Computed values

Calculations on electron transport in Ca₃MgO₄ (Cmmm) with HSE06+SOC yield a S (600 K, doping 1e+18 cm⁻³) of -583 uV/K, a S (600 K, doping 1e+19 cm⁻³) of -386 uV/K, a S (600 K, doping 1e+20 cm⁻³) of -206 uV/K and a S (600 K, doping 1e+21 cm⁻³) of -85 uV/K.
Calculations on electron transport in tantalum(V) nitride (Ta₃N₅) (Cmcm) with r2SCAN+SOC yield a S (600 K, doping 1e+18 cm⁻³) of -578 uV/K, a S (600 K, doping 1e+19 cm⁻³) of -381 uV/K, a S (600 K, doping 1e+20 cm⁻³) of -197 uV/K and a S (600 K, doping 1e+21 cm⁻³) of -72 uV/K.
With r2SCAN+SOC, we obtain for p-type carriers in Y₄SnTe₄ (C2/m) (remark: The undoped crystal's own electrons and holes change the coefficient by 10 μV/K or more up to 10²⁰ per cm³ at 300 K, up to 10²⁰ at 600 K and up to 10²⁰ at 900 K, and the second set's often at heavier doping and lower temperature too. Those values, of which some even have their sign reversed, hang on the overlap, and on giving electrons and holes the same relaxation time. r2SCAN can close a real gap. HSE06 gives these bands no gap) a S (600 K, doping 1e+18 cm⁻³) of -46 uV/K, a S (600 K, doping 1e+19 cm⁻³) of -44 uV/K, a S (600 K, doping 1e+20 cm⁻³) of -23 uV/K and a S (600 K, doping 1e+21 cm⁻³) of 34 uV/K.
With r2SCAN+SOC, we obtain for electrons in K2CuAs (Cmcm) a S (600 K, doping 1e+18 cm⁻³) of -503 uV/K, a S (600 K, doping 1e+19 cm⁻³) of -308 uV/K, a S (600 K, doping 1e+20 cm⁻³) of -139 uV/K and a S (600 K, doping 1e+21 cm⁻³) of -64 uV/K.